At the r2SCAN level, barium hexafluorostannate (R-3) shows a shear modulus of 26 GPa and an E of 66 GPa.
At the r2SCAN+rVV10 level, Ge4TeSe3 (R3m) shows a shear modulus of 24 GPa and an E of 58 GPa.
At the r2SCAN level, wurtzite-derived Mg2N3Sb (Cmc2_1) shows a shear modulus of 65 GPa and an E of 165 GPa.
According to r2SCAN, B24MoO48Sc7 (P1) has a shear modulus of 27 GPa and an E of 68 GPa.
According to r2SCAN+U, manganostibite (AsMn7O12Sb) has a shear modulus of 48 GPa and an E of 129 GPa.
According to r2SCAN, CeN4Nb2 (Cmcm) has a shear modulus of 138 GPa and an E of 345 GPa.
According to r2SCAN, Al4MnPt2 (P4/mmm) has a shear modulus of 71 GPa and an E of 184 GPa.
According to r2SCAN+D4, SbTe2 (P2_1/m) has a shear modulus of 16 GPa and an E of 38 GPa.